r2SCAN meta-GGA gives Mo₂S₂SeTe (P3m1) a theoretical Eg (direct) of 0.535 eV.

r2SCAN meta-GGA gives ZnSc₂SiO₆ (P2₁/c) (+2.25% [100]/[010] shear strain) a theoretical Eg (direct) of 5.045 eV.

mBJ predicts that TlBiS2 (R-3m) (at 2 GPa) has a theoretical Eg (direct) of 0.917 eV. Measurements on TlBiS2 (R-3m) at ambient pressure find a band gap of 0.4 eV.

GFN1-xTB (tight binding) gives willemite-II Si₃N₄ (I-43d) ([001] axis strained by +3%, remaining dimensions unchanged) a theoretical Eg (direct) of 4.687 eV. In experiments on unstrained Si3N4 (c (cubic), Fd-3m), the band gap is 4.8 eV.